Computed values

RPBE on r2SCAN geometries gives interstitial Zn in ZrC in Fm-3m (remark: not checked against measurements) a solution energy (against bulk Zn) of 5.74 eV.
optB86b-vdW on r2SCAN geometries predicts that a Sn-for-Al substitution in Ni₂Al₃ in P3̄m1, #164 (lowest of the nonequivalent sites, elemental-reference or zero-vacancy-energy bounds for the rich limits, equilibrium with other compounds disregarded) (remark: not checked against measurements) has a solution energy (Ni-rich, Sn from bulk Sn) of -0.28 eV and a solution energy (Al-rich, Sn from bulk Sn) of 0.75 eV.
r2SCAN predicts that the Ir interstitial in titanium silicon carbide (Ti₃SiC₂) in P6₃/mmc, #194 (remark: not checked against measurements) has a solution energy (against bulk Ir) of -0.05 eV.
RPBE on r2SCAN geometries gives Rh on Hf's site in HfB2 in P6/mmm (rich limits set by the pure elements or spontaneous vacancies, ignoring other compounds) (remark: not checked against measurements; may not be converged with the cell's size) a solution energy (Hf-rich, Rh from bulk Rh) of 4.47 eV and a solution energy (B-rich, Rh from bulk Rh) of 1.54 eV.